Computed values

Crystal, Case, Theory, Remark, Result
"native oxide of tungsten, modeled as amorphous WO3 with 4.1 OH per nm²", "dichlorobis(cyclopentadienyl)hafnium adsorbed, 1.46 nm² cell, gas at 10 Pa", transition-state theory on r2SCAN+rVV10, not checked against measurements; one patch of a glass that a learned potential made, "log10 of the equilibrium fractional coverage by the intact molecule, ignoring reactions (250 °C) -5.0"
interstitial O2 in a-InGaZnO with In:Ga:Zn = 5:1:3, mean over sites beside voids, DFT-HSE06, "a learned potential made the glass; not checked against measurements, and a related check on crystals missed", transition level below conduction band (0/-1) 0.48 eV; transition level below conduction band (-1/-2) 0.11 eV
amorphous gallium zinc oxide with an atomic Ga:Zn ratio of 2:1, "Ga atom (neighbours O at 1.80, 1.82, 1.87 and 1.91 Å; nearest metal Ga at 3.20 Å; 4.25 Å from the defect) at an O vacancy (charge +1; the missing O was bonded to 2 Ga and 1 Zn; nearest metals Zn at 1.9 Å, Ga at 1.9 Å, Ga at 2.5 Å, Ga at 3.1 Å and Ga at 3.2 Å)", LAK on r2SCAN geometries, a learned potential made the glass; this form is never the stable one in HSE06, net s spin on the atom (in its PAW sphere) 0.003 electrons; net p spin on the atom (in its PAW sphere) 0.004 electrons; net d spin on the atom (in its PAW sphere) 0.001 electrons
Si(111) with 100% of its topmost atoms present as Si–H (one H each), "band of the Si-H stretch of SiH bonded to three Si (3 modes per cell) at the reacting site after the step Si-H* + MoO2Cl2 → Si-MoO2Cl* + HCl, 1.2 nm² cell", rev-vdW-DF2, the product may have lower forms, mean length of the stretching bonds 1.504 Å
dissociation of adsorbed SiBr3N(CH3)2 into SiBr2N(CH3)2* and Br* on Si-terminated t-WSi2(112) (tetragonal), -, harmonic transition-state theory on rev-vdW-DF2, this method missed its lab check on barriers, "log10 of the forward rate constant in s⁻¹ (200 °C) 7.3; log10 of the forward rate constant in s⁻¹ (300 °C) 8.3; log10 of the forward rate constant in s⁻¹ (400 °C) 9.0; log10 of the backward rate constant in s⁻¹ (300 °C, per site at unit coverages) -6.2; log10 of the reaction probability per collision from the gas (300 °C) -2.1"
Zn-Si co-doped wurtzite AlN with 16.7% Zn and 16.7% Si on the cation sites, "(0001) film at -1% biaxial strain, one quasi-random Al32Zn8Si8N48 cell", DFT-PBEsol, the same calculation in HSE06 missed its lab check, calculated band gap (counting any defect levels) 2.53 eV
O interstitial at the asymmetric Σ17 (1 -5 5)/(-7 -1 1) grain boundary in bcc Mo (misorientation 61.9°), "site ranked 19 of 60 from the most stable by a learned potential, 0.71 solute atoms per nm²", RPBE, not checked against measurements, segregation energy from its most stable site in bulk Mo (negative if bound) -1.60 eV
a bilayer of α-In2Se3-type In2S3 (fourfold side down) in AbBcA BaAcB stacking, "sites lettered from the bottom, anions in capitals", r2SCAN+rVV10, "not checked against measurements; rough, as the gap is nearly or fully closed; a layer's own planes slip at some shifts, so it may keep its form only by symmetry", valence band maximum relative to the vacuum above (at 0.25 of the way from Γ to M) -7.410 eV; share of the valence band maximum on layer 1 from the bottom 0.00 %; share of the valence band maximum on layer 2 from the bottom 100 %; conduction band minimum relative to the vacuum above (at Γ) -7.312 eV; share of the conduction band minimum on layer 1 from the bottom 96 %; share of the conduction band minimum on layer 2 from the bottom 4 %